otherwise H-covered Ge(110), reaction Si2H6(g) → Si2H5* + H* (dissociative adsorption) at two bonded surface atoms (bare Ge and bare Ge), 1.36 nm² cell / transition-state theory on RPBE//r2SCAN+rVV10 (remark: r2SCAN+rVV10 missed its lab check on barriers) / base-10 logarithm of the per-site rate (s⁻¹, per free site) of barrier crossing from the gas at 1 Torr and 300 °C: -7.7 / base-10 logarithm of the per-site rate (s⁻¹, per free site) of barrier crossing from the gas at 1 Torr and 400 °C: -6.3 / base-10 logarithm of the per-site rate (s⁻¹, per free site) of barrier crossing from the gas at 1 Torr and 500 °C: -5.2
surface reaction AlH(CH3)2(ads) + ScCl3(ads) → AlH(CH3)2Cl(ads) + ScCl2(ads) on Al/Sc-terminated Al3Sc(111) / rev-vdW-DF2 (remark: this method missed its lab check; the saddle has no imaginary mode on a rigid slab) / activation barrier from reactants adsorbed at infinite separation: 1.17 eV
interstitial hydrogen in amorphous indium gallium zinc oxide (In:Ga:Zn = 2:1:2), N = 161 atoms, sample 2, EF − E_CBM = 0, with respect to ½H2 / DD-PBE0 (remark: a learned potential made the glass; not checked against measurements; includes a lasting rearrangement of the glass) / most-stable-site formation energy (charge -1, OH plus two adjacent trapped electrons): -0.06 eV
gas-phase reaction SiH3Br → SiH3 + Br / PBE0-D3(BJ) (remark: not checked against measurements) / ΔHr(T = 298 K): 376.2 kJ mol⁻¹ / ΔS_reaction (T = 298 K, P = 1 bar): 129 J/(mol K)
monoclinic HfO2(010) between W(110) electrodes with 5.6 more O per nm², W atom (bonded to 1 O at 2.41 Å, 8 W at 2.57 to 3.22 Å and 1 Al at 2.69 Å; bonded to the added Al; in the electrode's outer plane) at Al on W's site (in the electrode's outer plane) in a stack / PBEsol ΔSCF on r2SCAN geometries (remark: atoms' shifts narrowly missed their lab check; one small model of the interface) / binding energy of the tungsten 4f7/2 core level from the Fermi energy, calibrated using one experimental line: 30.80 eV / W 4f XPS chemical shift from the mean line of the electrode interior in the defect-free stack: -0.34 eV / initial-state W 4f CLS vs. the mean electrode-interior line without the defect: -0.15 eV / final-state contribution to the W 4f core-level shift relative to the mean line inside the electrode without the defect: -0.19 eV
C2 adsorbed on Si-terminated CoSi2(111) / rev-vdW-DF2 (remark: this method missed its lab check) / formation energy with CH4(g) and H2(g) as reference states: 4.11 eV
gaseous MnMe(CO)4, name: tetracarbonyl(methyl)manganese / ωB97M-V//ωB97X-D3(BJ) / Mn 3d contribution to the orbital occupied by the extra electron at the optimized anion geometry: 48 % / C 2p contribution to the orbital occupied by the extra electron at the optimized anion geometry: 27 % / O 2p contribution to the orbital occupied by the extra electron at the optimized anion geometry: 12 % / C 2s contribution to the orbital occupied by the extra electron at the optimized anion geometry: 5 % / contribution from outside the free atoms' occupied shells to the extra electron's orbital in the optimised anion: 5 % / excess-electron orbital RMS radius (optimised anion): 1.7 Å
amorphous InGaZnO4, O atom (bonded to 3 In and 1 Zn; 3.36 Å from the defect) at an O vacancy (charge +2; the missing O was bonded to 1 In and 2 Ga; nearest metals In at 2.1 Å, Ga at 2.6 Å, Ga at 2.7 Å, Ga at 2.8 Å and Zn at 3.0 Å) / r²SCAN (remark: such values missed their lab check; a learned potential made the glass; includes a lasting rearrangement of the glass) / ¹⁷O quadrupole coupling constant (C_Q): -2.74 MHz / quadrupole asymmetry parameter η: 0.84
gaseous MoCl5(NHMe), name: pentachloro(methylamido)molybdenum / B2GP-PLYP-D3(BJ)//ωB97X-D3(BJ) (remark: not checked against measurements; spin-contaminated) / VIE: 10.39 eV / vertical electron affinity: 3.28 eV / AEA: 3.53 eV / vertical detachment energy of the anion: 3.60 eV
baddeleyite-type hafnium oxide, Hf vacancy, defects of charge -4, no scattering by free electrons or holes, mean over crystal directions / HSE06 (partly with r2SCAN force constants) + T-matrix and Boltzmann transport (remark: the same calculation in r2SCAN missed its lab check on dopants that give free carriers; the defect's scattering is probably a little low; the change in the bonds probably reaches beyond the atoms calculated; the host's anharmonic force constants fit less well than usual; a lower structure may have been missed; this charge state may not be the stable one) / critical defect concentration for a 10% drop in κL at 300 K: 1.6e+19 per cm³ / critical defect concentration for a 50% drop in κL at 300 K: 2.3e+20 per cm³
4H-SiC in P63mc, interstitial H next to interstitial O, 4H polytype, charge -1, atom: C with 1 O at 1.41 Å and 3 Si at 1.85 to 1.86 Å, 1.4 Å from the defect / PBEsol ΔSCF on r2SCAN geometries (remark: such values missed their lab check) / C 1s binding energy shift with respect to the corresponding site in the pristine bulk: 0.61 eV / C 1s core-level shift with respect to the site-averaged pristine bulk value: 0.63 eV
Si–O bond cleavage in SiF3-OSiH3 (a cluster model of SiO2) by OH⁻ in aqueous solution, 3 additional explicit water molecules, 1 M etchant, associative mechanism / ωB97M-V/SMD//B3LYP-D4 (remark: this method missed its lab check) / G(TS4) − G(separated reactants) for Si-O cleavage at 25 °C: -31.5 kJ mol⁻¹ / G(product complex) − G(separated reactants) at 25 °C: -68.2 kJ mol⁻¹